formula, space group, case, theory, remark, result
the reaction 3 Ir(EtCp)(cod)(g) + 5/3 Si3H8(g) → Ir3Si5(s) + 3 cyclo[C(CHCH3)CHCHCHCH](g) + 3 CHCCCH(g) + 6 C2H2(g) + 103/6 H2(g), -, "cod: 1,5-cyclooctadiene", RPBE//rev-vdW-DF2, "this method missed its lab check, putting depositions too far uphill", electronic reaction energy 23.15 eV; reaction free energy with each gas at 1 bar (200 °C) 2.54 eV; reaction free energy with each gas at 1 bar (300 °C) -1.02 eV; reaction free energy with each gas at 1 bar (400 °C) -4.63 eV
Hf-doped zinc-blende Al0.67Sc0.33N (18.8% of cation sites) with 6.25% compensating cation vacancies, -, "zero pressure, one Al20Sc16Hf9N48 SQS", r2SCAN meta-GGA, the same calculation in HSE06 missed its lab check, calculated band gap (counting any defect levels) 1.70 eV
polar orthorhombic Pca2_1 phase of HfO2 with 12.5% of its cations replaced by Al clustered on neighbouring sites and 3.12% of its O sites vacant for charge compensation, -, "relaxed lattice, Hf28Al4O62 simulation cell", DFT-LDA, -, mean static permittivity (at fixed strain) 20.3; static permittivity along the long axis a (at fixed strain) 17.6; static permittivity along b (at fixed strain) 21.8; static permittivity along the polar axis c (at fixed strain) 21.5
gaseous BF2Cl, -, name: chlorodifluoroborane, CCSD(T)//ωB97X-D3(BJ), -, vertical ionization energy 12.95 eV; adiabatic ionization energy 12.50 eV
gas-phase reaction CoCp(CO)(SMe2) → CoCp(CO) + Me2S, -, -, CCSD(T)//PBE0-D3(BJ), a ground state's spin is unsure; a large T1 diagnostic, bond dissociation enthalpy at 298 K 119.9 kJ/mol
Ru2Si, Pnma, no deviation from stoichiometry, PBEsol + transition-state theory with r2SCAN vibrations, the same calculation in r2SCAN missed its lab check on diffusion in compounds; a lower path may exist, Arrhenius activation energy at 300 °C of the net-transport (not tracer) diffusivity of Ru (along a) 3.61 eV; log10 of the net-transport (not tracer) diffusivity of Ru in cm²/s at 100 °C (along a) -49.7; log10 of the net-transport (not tracer) diffusivity of Ru in cm²/s at 300 °C (along a) -32.7; log10 of the net-transport (not tracer) diffusivity of Ru in cm²/s at 400 °C (along a) -27.9
the reaction CH3CH(CH3)N* → CH3C(CH3)N* + H* on Ni(111), -, -, optB88-vdW//rev-vdW-DF2, not checked against measurements, reaction energy (each species adsorbed separately) -0.01 eV
oxygen vacancy (V_O) in a-Ga2O3, -, "number of atoms: 180, sample index: 5, Fermi level: CBM, reference: ½O2", HSE06 hybrid DFT, a learned potential made the glass; not checked against measurements, lowest formation energy plus long-range migration barrier (charge +2) 5.27 eV